Computed values

Crystal; Space group; Case; Functional; Remark; Result
V_S near the interface of amorphous SiO2 deposited on monolayer MoS2; -; 1.5 Å from interface 1 on the monolayer MoS2 side, 3-fold Mo-coordinated site; HSE06+D3(BJ); "one site in one model; a broken-symmetry spin state; this method missed its lab check"; U_eff (q = 0) 1.50 eV
Si0.5Ge0.5(100)-p(2×2) (clean, buckled dimers); -; one impact of a neutral 50 eV Ar atom, 75° off-normal incidence, trajectory 1.37 Å from Ge 1.4 Å beneath the top and 1.78 Å from Si 0.9 Å beneath the top, 0 K substrate, depths referenced to the uppermost host atom, positive downward, negative above it; r2SCAN molecular dynamics; one trajectory, not a mean; "projectile depth position (t = 25.9 fs) -2.37 Å; projectile depth position (t = 30.1 fs) -2.21 Å; projectile depth position (t = 72 fs) -0.61 Å; projectile depth position (t = 99.5 fs) 0.20 Å; projectile depth position (t = 111 fs) 0.25 Å; projectile depth position (t = 158.6 fs) -0.49 Å"
a-GaZnO (Ga:Zn = 5:1); -; "14 O atoms (those within 4 Å of the defect) at an O vacancy holding one H (charge +1; as H on metal; the missing O was bonded to 3 Ga; nearest metals Ga at 1.9 Å, Ga at 2.0 Å, Ga at 2.3 Å, Ga at 3.4 Å and Ga at 3.4 Å)"; r2SCAN; "not checked against measurements; a learned potential made the glass; without the cell's charged background, about 0.2 eV higher per unit of positive charge"; average initial-state O 1s core-level binding energy shift relative to the same atoms in the defect-free structure 0.16 eV
rhodium aluminide (RhAl); Pm-3m; He interstitial, lowest-energy site, He coordinated by 1 Al and 1 Rh, relative to He gas; r2SCAN; not checked against measurements; "solution energy without ZPE correction 5.55 eV; ZPE-corrected solution energy 5.67 eV"